Calculated properties

- BeS4Zn3 (I-42m), temperature: 300, mass of: Be, mass: 65.4: Boltzmann equation in r²SCAN, with Be's mass set to 65.4 share of the lattice thermal conductivity that is tunnelling between modes at 300 K by the Boltzmann equation in r2SCAN, with one element's mass changed 0.66 %, share of the heat-carrying phonons' scattering that is by four-phonon collisions at 300 K by the Boltzmann equation in r2SCAN, with one element's mass changed 11.6 %, free path beyond which half of the heat is carried at 300 K by the Boltzmann equation in r2SCAN, with one element's mass changed 280.1 nm, lattice thermal conductivity along a at 300 K by the Boltzmann equation in r2SCAN, with one element's mass changed 27.17 W/(m K), lattice thermal conductivity along b at 300 K by the Boltzmann equation in r2SCAN, with one element's mass changed 27.17 W/(m K), lattice thermal conductivity along c at 300 K by the Boltzmann equation in r2SCAN, with one element's mass changed 28.08 W/(m K)
- HfS2 (Pnma), temperature: 300, mass of: Hf, mass: 47.9: Boltzmann equation in r²SCAN, with Hf's mass set to 47.9 share of the lattice thermal conductivity that is tunnelling between modes at 300 K by the Boltzmann equation in r2SCAN, with one element's mass changed 15.00 %, share of the heat-carrying phonons' scattering that is by four-phonon collisions at 300 K by the Boltzmann equation in r2SCAN, with one element's mass changed 14.0 %, free path beyond which half of the heat is carried at 300 K by the Boltzmann equation in r2SCAN, with one element's mass changed 5.4 nm, lattice thermal conductivity along a at 300 K by the Boltzmann equation in r2SCAN, with one element's mass changed 4.30 W/(m K), lattice thermal conductivity along b at 300 K by the Boltzmann equation in r2SCAN, with one element's mass changed 3.23 W/(m K), lattice thermal conductivity along c at 300 K by the Boltzmann equation in r2SCAN, with one element's mass changed 2.47 W/(m K)
- CdAsP (Pna21), temperature: 300, mass of: Cd, mass: 65.4: Boltzmann equation in r²SCAN, with Cd's mass set to 65.4 share of the lattice thermal conductivity that is tunnelling between modes at 300 K by the Boltzmann equation in r2SCAN, with one element's mass changed 0.95 %, share of the heat-carrying phonons' scattering that is by four-phonon collisions at 300 K by the Boltzmann equation in r2SCAN, with one element's mass changed 9.1 %, free path beyond which half of the heat is carried at 300 K by the Boltzmann equation in r2SCAN, with one element's mass changed 199.6 nm, lattice thermal conductivity along a at 300 K by the Boltzmann equation in r2SCAN, with one element's mass changed 7.65 W/(m K), lattice thermal conductivity along b at 300 K by the Boltzmann equation in r2SCAN, with one element's mass changed 8.33 W/(m K), lattice thermal conductivity along c at 300 K by the Boltzmann equation in r2SCAN, with one element's mass changed 8.85 W/(m K)